r2SCAN meta-GGA gives BaScS2F (P4/mmm) a gap slope with pressure of -7.7 meV/GPa, a computed gap slope with log volume of 0.59 eV, a computed least direct gap slope with log volume of 1.00 eV and a hydrostatic bulk modulus of 75.8 GPa.
r²SCAN+rVV10 predicts that SrLaAgTe2S (Cmcm) has a gap slope with pressure of -60.2 meV/GPa, a computed gap slope with log volume of 2.80 eV, a computed least direct gap slope with log volume of 1.58 eV and a hydrostatic bulk modulus of 46.6 GPa.
r²SCAN+rVV10 predicts that Ba2MgP2 (Cmc21) has a gap slope with pressure of -24.2 meV/GPa, a computed gap slope with log volume of 1.02 eV, a computed least direct gap slope with log volume of 0.58 eV and a hydrostatic bulk modulus of 41.9 GPa.
r2SCAN meta-GGA gives ε-lutetium sesquisulfide a gap slope with pressure of -26.5 meV/GPa, a computed gap slope with log volume of 2.17 eV, a computed least direct gap slope with log volume of 1.84 eV and a hydrostatic bulk modulus of 81.8 GPa.